Task: estimate the r2SCAN+rVV10 result for a gain peak (mostly the umbrella of CH3 bonded to Ge) in the infrared difference spectrum (after less before, reacting groups only, field normal to the surface, 20 cm-1 line width) of the step SiH3CH3(g) → SiH3* + CH3* (at the two atoms of one dimer (bare Ge and bare Ge)) on otherwise hydrogen-saturated 2×1 silicon (001) surface (2.4 nm² cell) (remark: the product may have lower forms).
Answer: harmonic wavenumber 1229 cm-1

Q: What does GGA-PBEsol give for the band of the Si-O stretch of OH bonded to Si (mixed with the motion of the slab's own bonds; the 2nd highest in wavenumber of 3 such; one mode per cell) at the reacting site after the step O-H* + Si(nPr)(OMe)3 → O-Si(nPr)(OMe)2* + MeOH on α-cristobalite SiO2(101) with 4.9 single silanols per nm² (1.6 nm² cell) (remark: such values missed their lab check in r2SCAN+rVV10; the product may have lower forms)?
A: The harmonic wavenumber is 943 cm-1.